When a (021)-oriented surface of Ni$_3$Sn intermetallic (Pmmn) (spin polarization neglected) is calculated with r2SCAN, the surface energy σ is 1.64 J/m². We ran the study of a defect (r²SCAN+rVV10, against HSE06's band edges) on a $\mathrm{C_{i}}$ center in magnesium cadmium telluride MgCd$_2$Te$_3$ (Cc) and found that its defect formation energy at mid-gap under the most favorable growth conditions is 5.09 eV and its formation energy of the interstitial with the Fermi level at midgap, referenced to the pure element is 5.09 eV. When a neutral $\mathrm{V_{O}}$ center in zinc manganese oxide Zn$_2$Mn$_3$O$_8$ (C2/m) (under oxygen-rich conditions) is calculated with r2SCAN, the energy of formation is 3.34 eV. We ran r2SCAN on a (10-10)-oriented surface of platinum telluride Pt$_3$Te$_2$ (R32) and found that its surface energy σ is 0.73 J/m². We ran r2SCAN on the calcium titanium tungsten oxide Ca$_2$TiWO$_6$ (P2$_1$/c) and found that its incompressibility is 190 GPa. We ran band alignment (HSE06, as a correction to r²SCAN+rVV10) on the (001) surface of CuIn2AsTe2 (I-4m2) and found that its HSE06 min(CBO, VBO) vs. InP is -0.50 eV, its VBO for holes coming from InP (HSE06, most stable face) is -0.50 eV and its ΔE$_c$ relative to InP (HSE06, most stable surface) is -0.30 eV. When HfLu$_{11}$O$_{48}$Y$_{12}$ (010) (P1) is calculated with r2SCAN, the surface energy σ is 1.22 J/m². We ran r2SCAN on AcPtAl intermetallic (P2$_1$3) and found that its enthalpy of formation is -1.11 eV per atom. We ran G0W0@r²SCAN on AgAs$_2$Ga$_3$Te$_2$ (P-4m2) and found that its computed G0W0 band gap is 0.77 eV. When O$_{16}$P$_4$RuY$_3$ (P1) is calculated with HSEsol, the volume is 10.9 Å3/atom. We ran r2SCAN on Y$_2$IrGa$_8$ intermetallic (P4/mmm) and found that its volume is 18.5 Å3/atom. When BaCF$_2$MnO$_3$ (P6$_3$/m) is calculated with r²SCAN+U, the enthalpy of formation is -2.73 eV per atom. When the cesium niobium nitride CsNbN$_2$ (I-42d) is calculated with r²SCAN+rVV10, the volume is 20.9 Å3/atom. When NdAgGa$_3$ intermetallic (I4mm) (face: (0 0 1)) is calculated with r²SCAN+rVV10, with faces that a learned potential relaxed and DFT didn't, the E$_{form}$ of a 5 nm particle from MLFF-relaxed slabs not re-relaxed in DFT is -0.325 eV per atom. We ran r2SCAN on Ba$_3$Pt intermetallic (R-3) and found that its enthalpy of formation is -0.58 eV per atom. When Cr$_8$LuO$_{48}$Te$_8$Y$_7$ (11-1) (P-1) is calculated with r²SCAN+U (remark: may be polar), the surface energy σ is 1.36 J/m².